ZnMgSrSi2 in I-4, No. 82 by PBEsol => N(E) within ~0.4 eV of E_F 0.280 states/eV per atom, energy per atom referenced to the I-4m2 atomic arrangement 0.882 meV/atom
ReTa3S6Se2 in Imm2, No. 44, (010) plane strained biaxially by +1.5% by mTASK => N(E) within ~0.4 eV of E_F 0.328 states/eV per atom
ordered Sc2In0.5Al0.25Ga0.25 in Imm2, No. 44, (100) plane strained biaxially by +4.5% by LDA => N(E) within ~0.4 eV of E_F 1.193 states/eV per atom
Al3MnY3SiGe in P-6, No. 174, (10-11)-layered antiferromagnetic order by r²SCAN => N(E) within ~0.4 eV of E_F 0.340 states/eV per atom, largest atomic spin magnetic moment 3.030 μ_B
ordered Sc2MnFeSi1.5Ge0.5 in Pm, No. 6, (010) plane strained biaxially by +1.5% by HSE06 => N(E) within ~0.4 eV of E_F 0.317 states/eV per atom, spin polarization near the Fermi level -40.04 %, largest atomic spin magnetic moment 3.965 μ_B
Zr5Sb4 in P63/mcm, No. 193, (11-20) plane strained biaxially by -2% by PBEsol => N(E) within ~0.4 eV of E_F 0.579 states/eV per atom, mean biaxial stress (tension positive) -4.415 GPa
CoScC in P42/mmc, No. 131, (100)-layered antiferromagnetic order by PBEsol => N(E) within ~0.4 eV of E_F 0.639 states/eV per atom, energy relative to the ferromagnetically initialized state 1.76 meV per Co atom
ZrWN2 in P-6, -3% biaxial strain in the (0001) plane, other dimensions held by PBEsol => N(E) within ~0.4 eV of E_F 0.158 states/eV per atom, total energy per atom referenced to zero strain 49.24 meV/atom, mean biaxial stress (tension positive) -23.87 GPa